First-principles data

Compound	Symmetry	System	Theory	Result
carbon (C)	No. 227	O_C–S_C complex, charge +1, spin 1/2, about Cs symmetry, nucleus: C with 4 C at 1.53 to 1.55 Å, 2.34 Å from the atom with the most spin	PBEsol on HSE06 geometries	A_iso(¹³C) 18.1 MHz; dipolar part of the ¹³C hyperfine interaction, (A∥ − A_iso)/2 2.43 MHz; ∫(ρ↑ − ρ↓) dV over the atom's Voronoi cell 0.021 electrons
4H-carborundum	No. 186	S_C–V_C complex, 4H polytype, charge +1, spin 1/2, on the hexagonal site of C and the quasi-cubic site of C, about Cs symmetry, nucleus: C with 4 Si at 1.85 to 1.89 Å, 1.89 Å from the atom with the most spin, mean of 2 alike	HSE06	A_iso(¹³C) 6.37 MHz; dipolar part of the ¹³C hyperfine interaction, (A∥ − A_iso)/2 2.00 MHz; ∫(ρ↑ − ρ↓) dV over the atom's Voronoi cell 0.018 electrons; atomic s spin population ρs (PAW sphere) 0.001 electrons; atomic p spin population ρp (PAW sphere) 0.008 electrons